Computed values

r2SCAN gives the (001) face of tetragonal CuLiKCsTe₂ (P4̄m2) a semilocal ionization energy of 1.35 eV and an electron affinity at the semilocal level of -0.05 eV.

r2SCAN+rVV10 predicts that the (010) face of orthorhombic ScLu₂Ba₃Li₃O₉ (C222₁) has a semilocal ionization energy of 2.44 eV and an electron affinity at the semilocal level of -0.79 eV.

r2SCAN+rVV10 gives the (111̄) face of monoclinic ScBiO₄ (P2/c) (remark: a learned potential puts a cut that couldn't be used 0.09 J/m² lower) a semilocal ionization energy of 7.74 eV and an electron affinity at the semilocal level of 6.02 eV.

r2SCAN+rVV10 predicts that the (110) face of tetragonal InKSe₂ (I4/mcm) (remark: about 2.3 eV more on a face of like energy) has a semilocal ionization energy of 3.75 eV and an electron affinity at the semilocal level of 1.53 eV.

r2SCAN predicts that the (110) face of orthorhombic Li₂Cs₂SeS (Pmma) (atoms: as cut) has a semilocal ionization energy of 4.24 eV and an electron affinity at the semilocal level of 1.33 eV.

r2SCAN+rVV10 predicts that the (110) face of tetragonal MgCs₂SiTe₄ (I4̄2m) has a semilocal ionization energy of 3.23 eV and an electron affinity at the semilocal level of 1.42 eV.

r2SCAN+rVV10 gives the (110) surface of Ra2Bi2O7 (Imma) (against: TiO2) a semilocal ionization energy of 6.12 eV and an electron affinity at the semilocal level of 5.71 eV.

r2SCAN+rVV10 gives the (0001) surface of InGaSeS2 (P-3m1) (remark: about 1.8 eV more on a face of like energy) a semilocal ionization energy of 5.52 eV and an electron affinity at the semilocal level of 4.04 eV.

r2SCAN+rVV10 gives the (001) face of tetragonal BiTa₆O₃₀As₅ (P4̄) (against: Si) a semilocal ionization energy of 9.87 eV and an electron affinity at the semilocal level of 7.91 eV.

r2SCAN+rVV10 predicts that the (0001) face of trigonal AgLiF₆ (P3̄1c) has a semilocal ionization energy of 10.58 eV and an electron affinity at the semilocal level of 8.57 eV.

r2SCAN+rVV10 predicts that the (101̄1) face of trigonal Sr₂CN₂F₂ (P3̄m1) has a semilocal ionization energy of 5.08 eV and an electron affinity at the semilocal level of 1.04 eV.

r2SCAN+rVV10 gives the (100) face of monoclinic Nb₂TaRbO₈ (P2/c) a semilocal ionization energy of 3.72 eV and an electron affinity at the semilocal level of -0.27 eV.